Simulation summary

Crystal  Symmetry  System  Functional  Remark  Result
InNb3O9  P21  holes  r²SCAN with spin–orbit coupling  The holes are so heavy that they may hop rather than move in bands, which the calculation assumes  thermopower S with 1e+18 carriers/cm³ at 600 K 832 uV/K; thermopower S with 1e+19 carriers/cm³ at 600 K 634 uV/K; thermopower S with 1e+20 carriers/cm³ at 600 K 436 uV/K; thermopower S with 1e+21 carriers/cm³ at 600 K 239 uV/K
Ag$_3$HfF$_7$  Cm  holes  HSE06 with spin–orbit coupling  The holes are so heavy that they may hop rather than move in bands, which the calculation assumes  thermopower S with 1e+18 carriers/cm³ at 600 K 854 uV/K; thermopower S with 1e+19 carriers/cm³ at 600 K 656 uV/K; thermopower S with 1e+20 carriers/cm³ at 600 K 458 uV/K; thermopower S with 1e+21 carriers/cm³ at 600 K 258 uV/K
beta-NaVO3  Pnma  electrons  HSE06 with spin–orbit coupling  The electrons are so heavy that they may hop rather than move in bands, which the calculation assumes  thermopower S with 1e+18 carriers/cm³ at 600 K -850 uV/K; thermopower S with 1e+19 carriers/cm³ at 600 K -652 uV/K; thermopower S with 1e+20 carriers/cm³ at 600 K -454 uV/K; thermopower S with 1e+21 carriers/cm³ at 600 K -256 uV/K
YAgMgTe3  P21/m  electrons  r²SCAN with spin–orbit coupling  The undoped crystal's own electrons and holes change the coefficient by 10 μV/K or more up to 10¹⁹ per cm³ at 900 K, and the second set's often at heavier doping and lower temperature too. Those values hang on the gap, and on giving electrons and holes the same relaxation time. r2SCAN usually makes a gap too narrow. HSE06 gives these bands a gap of 0.89 eV  thermopower S with 1e+18 carriers/cm³ at 600 K -486 uV/K; thermopower S with 1e+19 carriers/cm³ at 600 K -298 uV/K; thermopower S with 1e+20 carriers/cm³ at 600 K -118 uV/K
Tl2Pt2O7  Fd-3m  electrons  r²SCAN with spin–orbit coupling  The undoped crystal's own electrons and holes change the coefficient by 10 μV/K or more up to 10¹⁸ per cm³ at 900 K, and the second set's often at heavier doping and lower temperature too. Those values hang on the gap, and on giving electrons and holes the same relaxation time. r2SCAN usually makes a gap too narrow. HSE06 gives these bands a gap of 1.70 eV  thermopower S with 1e+18 carriers/cm³ at 600 K -496 uV/K; thermopower S with 1e+19 carriers/cm³ at 600 K -300 uV/K; thermopower S with 1e+20 carriers/cm³ at 600 K -128 uV/K
LaCuOSe (lanthanum copper oxyselenide)  P4/nmm  CB electrons  r²SCAN with spin–orbit coupling  -  thermopower S with 1e+18 carriers/cm³ at 600 K -555 uV/K; thermopower S with 1e+19 carriers/cm³ at 600 K -358 uV/K; thermopower S with 1e+20 carriers/cm³ at 600 K -170 uV/K; thermopower S with 1e+21 carriers/cm³ at 600 K -65 uV/K
vacancy-ordered double perovskite cesium hexachlorozirconate  -  holes  r²SCAN with spin–orbit coupling  -  thermopower S with 1e+18 carriers/cm³ at 600 K 802 uV/K; thermopower S with 1e+19 carriers/cm³ at 600 K 604 uV/K; thermopower S with 1e+20 carriers/cm³ at 600 K 406 uV/K; thermopower S with 1e+21 carriers/cm³ at 600 K 208 uV/K
Ca$_3$LaRhO$_6$  R$\bar{3}$c  CB electrons  r²SCAN with spin–orbit coupling  -  thermopower S with 1e+18 carriers/cm³ at 600 K -839 uV/K; thermopower S with 1e+19 carriers/cm³ at 600 K -640 uV/K; thermopower S with 1e+20 carriers/cm³ at 600 K -442 uV/K; thermopower S with 1e+21 carriers/cm³ at 600 K -242 uV/K